Computed values

[PBEsol] W-site P at the commensurate WSi2(110)/TaN(0001) heterointerface, with tetragonal WSi2 and Ta-terminated TaN of WC type, interfacial solute density of one atom per 0.71 nm², 4:9 surface cells in coincidence at 0.2°, TaN side strained by 3.1% and 2.3% (remark: the same calculation in r2SCAN missed its lab check; an idealized interface, with no sites tried inside the TaN; the conductor would break within itself first): ΔW_sep per solute atom (Rice-Wang), solute on the TaN fracture surface, negative for embrittlement = -3.06 eV
[RPBE] Sn at the Cu(111)/Mo(110) coincidence interface, area per solute 1.11 nm², surface cell ratio 10:8, relative rotation 5.3°, residual Mo strain 0.3% / -1.7% (remark: the same calculation in r2SCAN missed its lab check; an idealized interface, with no sites tried inside the Mo; the conductor would break within itself first): Rice-Wang change in work of separation per solute atom, solute on the Cu fracture surface (negative if embrittling) = -0.73 eV
[PBEsol] Sn at the Σ5 (001) twist boundary in face-centred cubic Rh, one solute per 0.72 nm² of boundary area (remark: only its sign in r2SCAN was checked against measurements): Rice-Wang strengthening energy per solute atom (positive = strengthening, negative = embrittling), solute in its most stable site on either fracture surface = -0.99 eV
[PBEsol] interstitial Cu at the Σ7 (21-30) twin boundary in WC-type TaN, one solute per 0.90 nm² of boundary area (remark: not checked against measurements; it's nearly two separate defects in one place; the fracture surfaces are metastable; the cut leaves faces that lie above the crystal's plain ones): Rice-Wang strengthening energy per solute atom (positive = strengthening, negative = embrittling), solute in its most stable site on either fracture surface = -1.88 eV
[r2SCAN] Al-substituting Mg at the [001] symmetric tilt Σ5 (310) grain boundary in CsCl-type IrAl, one solute per 0.85 nm² of boundary area (remark: not checked against measurements): Rice-Wang strengthening energy per solute atom (positive = strengthening, negative = embrittling), solute in its most stable site on either fracture surface = 0.08 eV, change in work of separation per unit area (solute at its most stable site on either fracture surface) = 0.02 J m-2, solute segregation energy to the free surface of IrAl, substitutional bulk reference, most favourable site on either fracture surface (negative favours segregation) = 0.12 eV
[RPBE] Ge at the Σ3 (112)[1-10] symmetric tilt grain boundary in bcc W, one solute atom per 0.74 nm² (remark: only its sign in r2SCAN was checked against measurements): Rice-Wang strengthening energy per solute atom (positive = strengthening, negative = embrittling), solute in its most stable site on either fracture surface = -2.22 eV
[RPBE] hcp-Ru STGB (11-21)[1-100] with Cr solute, one solute per 0.84 nm² of boundary area (remark: only its sign in r2SCAN was checked against measurements): Rice-Wang strengthening energy per solute atom (positive = strengthening, negative = embrittling), solute in its most stable site on either fracture surface = -0.06 eV
[r2SCAN] F at the coincidence-lattice interface between Cu(111) and Si-terminated 3C-SiC(111), interfacial solute density of one atom per 0.72 nm², 13:9 surface cells in coincidence at 13.9°, SiC side strained by -1.4% and -1.4% (remark: this method missed its lab check; an idealized interface, with no sites tried inside the SiC; the conductor would break within itself first; includes a transfer of charge that parted faces wouldn't have): ΔW_sep per solute atom (Rice-Wang), solute on the SiC fracture surface, negative for embrittlement = -2.59 eV, ΔW_sep/A, solute on the SiC fracture surface = -0.58 J m-2